DFT results

| Crystal | Symmetry | Functional | Remark | E_form [eV per atom] |
|---|---|---|---|---|
| PtS6F2 | C2/m | DFT (LDA) | doubtful: it includes the strain energy of another functional's geometry | -0.56 |
| CuNiSn4 | R-3m | DFT-HSE06 | - | -0.06 |
| W2CSe2 | R-3m | HSE06+D3(BJ) | - | -0.17 |
| AlB3N3As | R3m | optB88-vdW | - | -0.71 |